Zr2ZnSi (C2), Nb substituting for Zr (next to 3 Si and 4 Zn), 1 in 14 by DFT-HSE06 → substitution energy E_sub 0.67 eV
hexagonal Sb2Te (P-3m1), Nb substituting for Sb (site 3 of 3), 1 in 24 by OFR2 (remark: doubtful: it includes the strain energy of another functional's geometry) → substitution energy E_sub 2.03 eV
Al6Fe (Cmcm, #63), point defect Ge_Al (site 2 of 3), substitution level 1/24 by DFT-HSE06 → substitution energy E_sub 0.70 eV
WTa2 (C2/m, #12), point defect Mo_W, substitution level 1/12 by DFT-PBEsol → substitution energy E_sub -0.15 eV
Al3Ga5P6As2 (Cm, #8), point defect Pb_Al (next to 3 As and 1 P), substitution level 1/6 by DFT-PBEsol → substitution energy E_sub 2.25 eV
6H-Ta2Ba4O9 (P6_3/m, #176), point defect Br_O (4-fold site), substitution level 1/18 by DFT (LDA) (remark: doubtful: it includes the strain energy of another functional's geometry) → substitution energy E_sub 3.42 eV
Mg6ZnIn2 (P-62m), Cu substituting for Mg (12-fold site), 1 in 18 by SevenNet-0 (machine-learned potential) → substitution energy E_sub 0.21 eV
Al2GaInN4 (Amm2, #38), point defect As_N (next to 2 Al and 2 Ga), substitution level 1/32 by DFT-PBEsol → substitution energy E_sub 2.17 eV